Calculated properties

Within DFT (PBE), Ni4Pt in No. 166 (+2% biaxial strain parallel to (0001)) is found to have an average DOS within approximately ±0.2 eV of the Fermi level of 1.688 states/eV per atom, a spin polarization near the Fermi level of -78.10 %, a highest spin magnetic moment among all atomic sites of 0.735 μB and an average in-plane normal stress (+ tensile, − compressive) of 7.383 GPa.
Bi2MnP2I2 in No. 166 (-1% biaxial strain parallel to (0001)) was studied in rev-vdW-DF2 (remark: doubtful), where its average DOS within approximately ±0.2 eV of the Fermi level equals 0.172 states/eV per atom and its spin polarization near the Fermi level equals -11.06 %.
Within DFT (PBE), rock-salt TiN in Fm-3m is found to have an average DOS within approximately ±0.2 eV of the Fermi level of 0.429 states/eV per atom, an average v_F of 6.955 10⁵ m/s, a polycrystalline shear modulus in the Voigt-Reuss-Hill approximation of 188.7 GPa, a Young's modulus (Voigt–Reuss–Hill average) of 461.4 GPa, a stiffness matrix element C11 of 583.6 GPa and a stiffness matrix element C12 of 124.6 GPa. Experimentally, TiN (Fm-3m) has a shear modulus of 173 GPa (Brillouin scattering), a Young's modulus of 440 GPa, a C11 of 631 GPa (cubic) and a C12 of 165 GPa (cubic).
CsCl-type LiAu was studied in revPBE, where its average DOS within approximately ±0.2 eV of the Fermi level equals 0.242 states/eV per atom.
Ni2OsSi in No. 225 (lattice parameters set to FeNi2Si values) was studied in DFT (PBEsol), where its average DOS within approximately ±0.2 eV of the Fermi level equals 0.921 states/eV per atom, its average v_F equals 2.235 10⁵ m/s and its highest spin magnetic moment among all atomic sites equals 0.000 μB.
Al3WN4 in No. 187 (lattice parameters set to WMo3N4 values) was studied in DFT (PBE), where its average DOS within approximately ±0.2 eV of the Fermi level equals 0.402 states/eV per atom.
Ti2WHfSi4 in No. 6 was studied in BLYP, where its average DOS within approximately ±0.2 eV of the Fermi level equals 0.569 states/eV per atom.
Within DFT (LDA), ζ′-SnAu5 is found to have an average DOS within approximately ±0.2 eV of the Fermi level of 0.261 states/eV per atom.
HfSi4CGe4 in No. 160 was studied in MS2, where its average DOS within approximately ±0.2 eV of the Fermi level equals 0.428 states/eV per atom.
AgTi in No. 221 was studied in DFT (PBE), where its average DOS within approximately ±0.2 eV of the Fermi level equals 0.898 states/eV per atom, its average v_F equals 3.014 10⁵ m/s, its spin polarization near the Fermi level equals 6.01 % and its highest spin magnetic moment among all atomic sites equals 0.613 μB.
Within WC, B2 RuAl in No. 221 is found to have an average DOS within approximately ±0.2 eV of the Fermi level of 0.793 states/eV per atom and an average v_F of 5.567 10⁵ m/s.
Within DFT (PBE), Al2NiMn in No. 123 is found to have an average DOS within approximately ±0.2 eV of the Fermi level of 0.564 states/eV per atom, an average v_F of 3.583 10⁵ m/s, a spin polarization near the Fermi level of -34.35 % and a highest spin magnetic moment among all atomic sites of 1.347 μB.
Within PW91, a freestanding sheet of GaCuTe2 is found to have an average DOS within approximately ±0.2 eV of the Fermi level of 0.614 states/eV per atom.
Within DFT (PBEsol), Ca2HfRuO6 in I4/m is found to have an average DOS within approximately ±0.2 eV of the Fermi level of 0.281 states/eV per atom, a spin polarization near the Fermi level of -97.34 % and a highest spin magnetic moment among all atomic sites of 1.385 μB.
Within DFT (PBE), WRuO4 in Cmmm (+2% biaxial strain in the (010) plane, other dimensions held) is found to have an average DOS within approximately ±0.2 eV of the Fermi level of 0.509 states/eV per atom, a ΔE vs. the undeformed cell of 17.66 meV atom⁻¹ and an average in-plane normal stress (+ tensile, − compressive) of 11.70 GPa.
FeVC in No. 156 was studied in PW91, where its average DOS within approximately ±0.2 eV of the Fermi level equals 0.907 states/eV per atom, its average v_F equals 2.331 10⁵ m/s, its spin polarization near the Fermi level equals 19.84 % and its highest spin magnetic moment among all atomic sites equals 1.084 μB.